| Crystal | Case | Method | Remark | Bader charge of Ru (ground state) [e] | Bader charge of Ru (with the core hole, counting its charge) [e] |
|---|---|---|---|---|---|
| bare Ru(0001) slab | surface Ru atom (bonded to 9 Ru, and to C of the adsorbate; level with the adsorbate-free surface's top heavy atom) beside intact adsorbed benzaldehyde, coverage 0.99 per nm² | r²SCAN on r²SCAN+rVV10 geometries | - | 0.10 | -0.21 |
| bare RuAl(110) surface | surface Ru atom (bonded to 6 Al and 4 Ru, and to Zn of the adsorbate; level with the adsorbate-free surface's top heavy atom; one of 2 alike) beside reacted ZnMe2 (split into CH3Zn (on Ru) and CH3 (on Al and Ru)), coverage 1.00 per nm² | r²SCAN on r²SCAN+rVV10 geometries | other products may be lower | -1.84 | -1.67 |